In2Ta3Zr3 in I4mm, No. 107
functional: SOGGA
volume: 19.9 Å³ per atom

Lu2C in R-3m, No. 166
functional: DFT-HSE06
volume: 21.0 Å³ per atom